Simulation summary

Al(CH3)3 adsorbed on Al/Ni-terminated NiAl(110) precovered with 2.4 acac per nm², 1.64 nm² cell, acac: acetylacetonate
functional: rev-vdW-DF2
shortest bond from adsorbate Al to surface Ni: 2.46 Å
shortest bond from adsorbate Al to surface Al: 2.82 Å
shortest bond from adsorbate C to surface Al: 2.17 Å
longest Al-C bond length within the adsorbate: 2.25 Å

the gas-phase ion-pair formation e⁻ + OsF3 → OsF2⁺ + F⁻ + e⁻
functional: ωB97M-V//ωB97X-D3(BJ)
remark: not checked against measurements
thermochemical threshold energy at 0 K: 10.49 eV

Al(CH3)Cl2(ads) → Al(CH3)Cl(ads) + Cl(ads) on RhAl(110) with mixed Al/Rh termination
functional: harmonic transition-state theory on r2SCAN+rVV10//rev-vdW-DF2
remark: the same calculation in rev-vdW-DF2 missed its lab check on barriers; no saddle was found on the path
log10 of the backward rate constant in s⁻¹ (300 °C, per site at unit coverages): 12.5
log10 of the reaction probability per collision from the gas (300 °C): 0.0

amorphous HfO2 with 6.7 OH per nm², surface O atom (bonded to H and Hf, and to Mo of the adsorbate; 0.1 Å below the adsorbate-free surface's top heavy atom) beside intact adsorbed MoO2Cl2, coverage 0.84 per nm²
functional: r2SCAN on r2SCAN+rVV10 geometries
remark: one small patch, and a learned potential made the glass
Bader charge of O (ground state): -1.28 e
Bader charge of O (with the core hole, counting its charge): -0.86 e

reaction Rh(OH)(g) + e⁻ → Rh⁺(g) + OH⁻(g) + e⁻
functional: PBE0-D3(BJ)//ωB97X-D3(BJ)
remark: not checked against measurements; an atom's spin-orbit lowering may be too small
thermochemical threshold energy at 0 K: 8.86 eV

gas-phase reaction SiF3(NHEt) → SiF3(NH2) + C2H4
functional: PBE0-D3(BJ)
remark: not checked against measurements
reaction enthalpy at 298 K: 80.6 kJ/mol
reaction entropy at 298 K and 1 bar: 156 J/(mol K)

wurtzite GaN containing 16.7 at.% scandium relative to total cations, fully relaxed, single Ga40Sc8N48 SQS
functional: r2SCAN+rVV10
remark: not checked against measurements
longitudinal sound speed along c at open circuit: 7.60 km/s

a-InGaZnO4 (cooling rate 270 K/ps), O atom (bonded to 1 In, 1 Ga and 1 Zn; 2.85 Å from the defect) at an O vacancy holding one H (charge +1; as H on metal; the missing O was bonded to 2 In and 2 Zn; nearest metals Zn at 1.7 Å, Zn at 2.0 Å, In at 2.1 Å, In at 3.0 Å and In at 3.5 Å)
functional: r2SCAN
remark: not checked against measurements; a learned potential made the glass; without the cell's charged background, about 0.2 eV higher per unit of positive charge; with the core hole its sign may differ
initial-state O 1s binding-energy shift (relative to its element's mean in the defect-free film): -0.22 eV
initial-state O 1s binding-energy shift (relative to the same atom without the defect): -0.05 eV

alpha-Si3N4 (P31c, No. 159), K(Si), Wyckoff position 6c, coordinated by 4 N at an average distance of 1.74 Å
functional: DD-RSH-CAM
remark: this charge state isn't settled
distance from the K atom to its nearest neighbour, N (charge +1): 2.52 Å
displacement of the K atom from the lattice site (charge +1): 2.92 Å
distance from the K atom to its nearest neighbour, N (charge 0): 2.50 Å
displacement of the K atom from the lattice site (charge 0): 2.37 Å
distance from the K atom to its nearest neighbour, N (charge -1): 2.51 Å
displacement of the K atom from the lattice site (charge -1): 2.28 Å

cubic RuAl (Pm-3m, No. 221), Au(Al)
functional: r2SCAN
Bader charge of Au: -0.58 e
magnetic moment of Au: 0.0 μB
relaxation volume: 5.0 Å³
shortest Au-Ru distance: 2.62 Å
shortest Au-Al distance: 3.00 Å

H-Ge(100) surface (2×1, 1 H on each dimer atom), etch step (*Ge)2(*GeH)GeH + HF(g) → (*Ge)(*GeH)GeHF + *GeH (HF breaking the Ge-Ge back bond), A_cell = 1.28 nm²
functional: rev-vdW-DF2//r2SCAN+rVV10
remark: r2SCAN+rVV10 missed its lab check on barriers
activation barrier (from the adsorbed state): 1.58 eV
transition-state energy (relative to the separated reactants): 1.37 eV
reverse barrier: 0.97 eV

gas-phase reaction Si(OCH3)3(CH2CH2CH3) + SiH(OSiH3)3 → SiH(OCH3)2(CH2CH2CH3) + Si(OCH3)(OSiH3)3, second reactant: a molecular model of a hydride; surface modeled: silica
functional: ωB97X-D3(BJ)
reaction entropy at 298 K and 1 bar: 22.3 J/(mol K)
zero-point contribution to the reaction enthalpy: -2.0 kJ/mol

charge-compensated wurtzite Al0.67Sc0.33N with 2.08% of the cation sites and 2.08% of the N sites vacant, zero stress, one Al31Sc16N47 special quasirandom structure (SQS), single-domain
functional: LDA
piezoelectric constant d33: 45.0 pm/V
piezoelectric constant d31: -15.1 pm/V
piezoelectric constant d15: -2.3 pm/V
piezoelectric constant d33,f of a clamped film (along c): 19.69 pm/V

H-containing (21-31) twin boundary (TB) in HCP Ru, solute coverage 1.07 atoms/nm²
functional: RPBE
remark: the same calculation in r2SCAN missed its lab check
segregation energy from its most stable site in bulk Ru (negative if bound) (most stable site): -0.37 eV

wurtzite GaN containing 8.33 at.% boron relative to total cations, zero external stress, single Ga44B4N48 SQS cell, concerted ferroelectric switching via layered hexagonal geometry
functional: r2SCAN+rVV10
remark: this method missed its lab check; real films switch at far lower fields
intrinsic coercive field from the path's steepest slope (forward): 37.7 MV/cm
intrinsic coercive field from the path's steepest slope (backward): 38.0 MV/cm

alpha-quartz SiO2, H(i), charge -1, C1 symmetry, local vibrational mode: the 3rd highest of 3, in a phonon gap
functional: HSE06 at r2SCAN's lattice
remark: its lab check passed, but had no case like this
harmonic wavenumber: 1004 cm-1

amorphous 2:1:2 indium-gallium-zinc oxide, O atom (bonded to 1 In and 3 Zn; 3.33 Å from the defect) at an O vacancy holding two H (charge +2; as one H on metal and a hydroxyl; the missing O was bonded to 2 In and 2 Zn; nearest metals In at 2.2 Å, In at 2.6 Å, Zn at 2.7 Å, Zn at 3.0 Å and In at 3.8 Å)
functional: r2SCAN
remark: not checked against measurements; a learned potential made the glass; the structure isn't a minimum in HSE06; without the cell's charged background, about 0.2 eV higher per unit of positive charge; with the core hole its sign may differ
initial-state O 1s binding-energy shift (relative to its element's mean in the defect-free film): -0.18 eV
initial-state O 1s binding-energy shift (relative to the same atom without the defect): 0.01 eV

amorphous Ga-Zn-O with Ga:Zn = 1:1, Ga atom (bonded to 4 O at 1.81 to 1.86 Å), quenched structure 1, no defects
functional: LAK on r2SCAN geometries
remark: such values missed their lab check; a learned potential made the glass
quadrupole coupling C_Q of ⁷¹Ga: -8.8 MHz

aqueous cleavage of the In-O bond of In(OH)2(H2O)-OZn(OH)(H2O)2 (a cluster model of an oxide of In, Ga, Zn or Sn, such as IGZO or ITO) by HCl, with 3 extra waters treated explicitly, 1 mol L⁻¹ preassembled etchant, metal first coordinates the incoming group
functional: PBE0-D3(BJ)/SMD//B3LYP-D4
remark: this method missed its lab check; the change with temperature is unreliable; the metal has fewer neighbors than in many solids, so may react far more easily than its film; the metal may hold too few waters; ωB97M-V's barriers on metals are below measured ones; forms with a further bridge, which can be much lower, were left out
log10 of the Eyring rate per bond in s⁻¹ (80 °C, 1 mol/L of preassociated etchant): 9.2

wurtzite AlN, H(i), most stable configuration on the diffusion path
functional: HSE06
remark: not checked against measurements
relaxation volume (charge -1, Fermi level at the valence band top): 4.0 Å³
relaxation volume (charge -1, Fermi level at the conduction band bottom): -3.0 Å³

L12 Al3Lu(111) under a thin melt-quenched TiN layer, layer of 43 atoms per nm², mean of 2 samples, 120 Å² surface cell
functional: r2SCAN
remark: a learned potential made the layer
mean Al-N bond length between added atoms and the substrate: 2.00 Å
mean Al-Ti bond length between added atoms and the substrate: 2.88 Å
mean Lu-N bond length between added atoms and the substrate: 2.38 Å
mean Lu-Ti bond length between added atoms and the substrate: 3.19 Å

gas-phase dissociation n-Si4H10⁻ → SiH3SiH2SiH2SiH2 + H⁻, parent molecule: tetrasilane
functional: ωB97M-V//ωB97X-D3(BJ)
remark: not checked against measurements
dissociation energy at 0 K: 3.12 eV

Cl atom transfer from adsorbed SiClOH to the Si-terminated Mo3Si(110) surface, leaving SiOH*
functional: optB88-vdW//rev-vdW-DF2
remark: not checked against measurements
reaction energy (each species adsorbed separately): 0.11 eV

gaseous TaCl4I⁻, doublet, anion of: tetrachloroiodotantalum
functional: ωB97X-D3(BJ)
Hirshfeld charge on the Ta atom: 0.39 e
least positive Hirshfeld charge on one Cl atom: -0.33 e
most positive Hirshfeld charge on one Cl atom: -0.21 e
Hirshfeld charge on the I atom: -0.36 e
Hirshfeld spin population on the Ta atom: 0.78
lowest Hirshfeld spin population on one Cl atom: 0.00

Σ83 (992)[1-10] symmetric tilt grain boundary in bcc Ta
functional: PBEsol + Landauer transport
remark: the same calculation in r2SCAN missed its lab check; may depend on the cell's size
specific resistance: 0.594 fΩ m²
mean electron reflection probability: 51.1 %
Landauer conductance per area: 0.8603 ×10¹⁵ S/m²

second intermediate in the aqueous cleavage of the Si-Si bond of Si(SiH3)F2-SiH3 (a cluster model of silicon) by HF2⁻, 3 further explicit waters, etchant at 1 mol/L, associative path; at this point: adduct
functional: B3LYP-D4/C-PCM
Si-Si distance (bond to the leaving group): 2.418 Å

tetragonal (P42/nmc) HfO2 with Al on 6.25% of the cation sites and compensating vacancies on 1.56% of the O sites, clamped to the polar phase's (111) plane at 0% biaxial strain, in its own lowest orientation, one quasi-random Hf30Al2O63 cell
functional: LDA
remark: the same calculation in r2SCAN+rVV10 missed its lab check; the tetragonal cell is distorted, and is tetragonal only on average
mean static permittivity (at fixed strain): 29.0
static permittivity normal to the film (at fixed strain, with its fourfold axis at about 55° to the film's normal): 30.0
lowest principal static permittivity (at fixed strain): 21.5
middle principal static permittivity (at fixed strain): 31.5
highest principal static permittivity (at fixed strain): 33.9

(110)-oriented SrTiO3/CaTiO3 perovskite superlattice, alternating 1 and 1 cation planes, zero stress
functional: PBEsol
remark: not checked against measurements
energy relative to 0.5 perovskite SrTiO3 + 0.5 perovskite CaTiO3: 35.3 meV per formula unit

NbRh (Pmma), (001) top surface, current in that plane and perpendicular to [010], single crystal with fully diffuse surfaces
functional: PBEsol + a Boltzmann size-effect model
remark: not checked against measurements; its bulk resistivity comes from a calculation that missed its lab check; the lattice has imaginary phonons at 295 K in one or more functionals
thin-film resistivity at 295 K (5 nm thick): 62.9 μΩ cm
thin-film resistivity at 295 K (10 nm thick): 55.8 μΩ cm
thin-film resistivity at 295 K (20 nm thick): 52.3 μΩ cm

Si(001)-(2×1)-Cl surface with SB steps (rebonded), reaction SiH3(g) + Cl* → SiH3Cl(g) (abstraction by a radical) at a surface Si atom that is rebonded to a step, in-plane supercell area 4.73 nm²
functional: transition-state theory on HSE06-D3(BJ)//r2SCAN+rVV10
remark: r2SCAN+rVV10 missed its lab check on barriers; a barrierless path may exist; an electron probably moves on adsorption; its electronic state is in doubt; the surface has already gained unpaired spins
log10 of the rate constant of crossing the barrier in s⁻¹ (from the adsorbed state, 400 °C): 12.2

gaseous SbH2(SiMe3), name: dihydrido(trimethylsilyl)antimony
functional: CCSD(T)//ωB97X-D3(BJ)
remark: not checked against measurements
vertical ionization energy: 8.53 eV
adiabatic ionization energy: 7.89 eV

Pt(111) + 1.2 O/nm² (adsorbed on the bare surface), 0.80 nm² slab cell
functional: r2SCAN+rVV10
remark: from a provisional projection; r2SCAN+rVV10's magnetism here may be an artefact
mean O-Pt ICOHP (added O bonded to 3 Pt, in an fcc hollow): -3.19 eV
mean O-Pt bond order ICOBI (added O bonded to 3 Pt, in an fcc hollow): 0.42